Crystal, Case, Theory, Remark, E_rel with respect to H_ads [eV]
subsurface H_i in Rh(100), "H coverage 15.5 atoms/nm² (9 per cell), most weakly bound atom at its most stable site 2.15–4.3 Å below the surface, the rest staying adsorbed", RPBE on rescaled rev-vdW-DF2 geometries, the same calculation in rev-vdW-DF2 missed its lab check on pure metals, 0.50
subsurface H interstitial at the Si-terminated PtSi(011) surface, "axes b < a < c, weakest-bound atom of a 10.1 H atoms/nm² adlayer (8 per cell), rest left on the surface, most stable site 2.37–4.73 Å below the surface", RPBE on rescaled rev-vdW-DF2 geometries, "the same calculation in rev-vdW-DF2 missed its lab check on pure metals; reference state: metastable, as a structure with two adatoms bonded lies lower", 1.18
subsurface H_i in Cu(100), "H coverage 15.4 atoms/nm² (9 per cell), most weakly bound atom at its most stable site 2.15–4.3 Å below the surface, the rest staying adsorbed", RPBE on rescaled rev-vdW-DF2 geometries, "the same calculation in rev-vdW-DF2 missed its lab check on pure metals; metastable, as a structure with another adatom moved lies lower", 0.27
subsurface H interstitial at the Si-terminated Mo3Si(110) surface, "H coverage 10.3 atoms/nm² (7 per cell), most weakly bound atom at its most stable site 2.15–4.3 Å below the surface, the rest staying adsorbed", r2SCAN+rVV10 on rescaled rev-vdW-DF2 geometries, the same calculation in rev-vdW-DF2 missed its lab check on pure metals, 1.16
subsurface interstitial H under the Pd(111) surface, "the most weakly bound atom of an adsorbed layer of 10.1 H atoms/nm² (6 per cell), with the others left on the surface, most stable site up to 2.15 Å deep", r2SCAN+rVV10 on rescaled rev-vdW-DF2 geometries, the same calculation in rev-vdW-DF2 missed its lab check on pure metals, 0.42